DFT results

low-density non-crystalline SiO2, one CO molecule by r2SCAN on r2SCAN+rVV10 geometries (remark: not checked against measurements; the glass is a bond-switching model) => median permeation barrier over 5 cells (highest point on the lowest-barrier path through the glass, relative to the free gas) 0.07 eV, migration barrier from the lowest-energy site to the highest saddle point on the most favorable path through the glass, median across 5 simulation cells 0.19 eV